1. Rb2InGaAs2O in Cm, at 3 GPa: DFT (r2SCAN) mean electron mass 0.30 electron masses
2. tetragonal Al3AuIn2Se8 in P-4: DFT (r2SCAN) mean electron mass 0.19 electron masses
3. orthorhombic AgClH2O in Pmma, (001) in-plane biaxial strain of +2%: DFT-PBEsol mean electron mass 0.36 electron masses
4. monoclinic BiO2 in C2/c: DFT-PBEsol mean electron mass 0.61 electron masses
5. trigonal HfS8Sn3 in P3m1, fixed TiSn3S8 cell: rev-vdW-DF2 mean electron mass 0.45 electron masses
6. YGeTaO6 in P312, -1% biaxial strain in the (0001) plane: hybrid DFT (HSE06) mean electron mass 0.68 electron masses
7. monoclinic AgAlMgSe3 in Cc: BEEF-vdW mean electron mass 0.17 electron masses
8. rhombohedral AgScSeTe in R3m: DFT-PBEsol (remark: doubtful: the gap is so narrow that the bands may be inverted) mean electron mass 1.28 electron masses
9. monoclinic Hf2N2O in C2/m, (001) in-plane biaxial strain of +2%: DFT (r2SCAN) mean electron mass 1.09 electron masses
10. triclinic GaMgSScSe2Te in P1, fixed MgGaAlSe2STe cell: hybrid DFT (HSE06) mean electron mass 0.54 electron masses
11. orthorhombic N in Immm, at a pressure of 4.5 GPa: rev-vdW-DF2 mean electron mass 1.33 electron masses
12. 2H-NiO3Sr, -3% strain applied along the [1-100] axis: DFT-PBEsol (remark: doubtful) mean electron mass 1.19 electron masses
13. Cd5HgS3Se3 in P3m1: r2SCAN+D3(BJ) mean electron mass 0.10 electron masses
14. α-F2Kr, at a pressure of 0.5 GPa: HSE06+D3 mean electron mass 1.09 electron masses
15. monoclinic AuRbSe2Te in C2/c: DFT-PBEsol mean electron mass 0.27 electron masses
16. Li2PbSnS2Se2 in P-42m, P2 order with 67% unlike pairs: DFT (r2SCAN) mean electron mass 0.48 electron masses
17. hexagonal diamond Si in P63/mmc, +1.5% shear strain between [0001] and [1-100]: mBJ (remark: doubtful) mean electron mass 0.30 electron masses [measured: unstrained Si (phase not stated): electron mass = 0.19 m_e (lowest value of the anisotropic mass)]
18. rhombohedral Ga2Hg3O6 in R-3c, fixed Sr3Ga2O6 cell: DFT (r2SCAN) mean electron mass 0.82 electron masses
19. C2H8MnN2O4Te2 in P21/c, at 8 GPa: DFT (r2SCAN) mean electron mass 0.61 electron masses
20. monoclinic I6MgPb2 in C2/m: rev-vdW-DF2 mean electron mass 0.44 electron masses
21. triclinic C8H10N14O4 in P-1, (001) in-plane biaxial strain of +1%: r2SCAN+D4 (remark: doubtful) mean electron mass 4.31 electron masses
22. tetragonal Li4S4Sn in I-42m: DFT (LDA) mean electron mass 0.47 electron masses
23. Mg2BeCd3Te6 in P3m1: hybrid DFT (HSE06) mean electron mass 0.15 electron masses
24. monoclinic C7H6As2 in P21: rVV10 mean electron mass 1.18 electron masses